Computed values

Within r²SCAN, the (110) surface plane of Sr2CoN2 (I4/mmm) (Sr2CoN2 termination above Sr2CoN2) is found to have a surface energy of 0.6 J/m².
Within r²SCAN, the (100) surface plane of NiAsO2 (P2/c) (a half-occupied layer of As termination above O) is found to have a surface energy of 0.4 J/m².
The (110) surface of WRu3 (Pm-3m) (ending in half a plane of Ru over WRu) was studied in r²SCAN, where its surface energy equals 3.0 J/m².
The (100) surface plane of In4Se3 (Pnnm) (InSe2 termination above InSe) was studied in r2SCAN+rVV10, where its surface energy equals 0.6 J/m².
Within r²SCAN, the (10-11) surface plane of IrSb (P63/mmc) (a half-occupied layer of Ir termination above Sb) is found to have a surface energy of 1.1 J/m².
The (001) surface plane of ZnN4H8Te (P21) (H termination above H (out of HTe), NH (out of N2H3), N, a half-occupied layer of H, NH2 (out of N2H3), H, Te (out of HTe) and Zn) was studied in r2SCAN+rVV10, where its surface energy equals 0.3 J/m².
The (100) surface plane of K3Co2F7 (C2) (F termination above K) was studied in r2SCAN+U, where its surface energy equals 0.2 J/m².
Within r²SCAN, the (100) surface of VMo2O6 (P42/mnm) (ending in 3 O over VMo2) is found to have a surface energy of 1.1 J/m².
Within r²SCAN, the (100) surface plane of HoCu4In (F-43m) (a half-occupied layer of Ho termination above 2 Cu) is found to have a surface energy of 1.6 J/m².
Within r²SCAN, the (001) surface plane of TiCoP (Pnma) (Ti termination above P) is found to have a surface energy of 2.8 J/m².
The (001) surface of Zr3N (Cmme) (ending in 3 Zr over Zr3N2) was studied in r²SCAN, where its surface energy equals 1.7 J/m².
The (100) surface of antiperovskite Sr3SnO (Pm-3m) (ending in half a plane of Sr2O over SrSn) was studied in r2SCAN+rVV10, where its surface energy equals 1.0 J/m².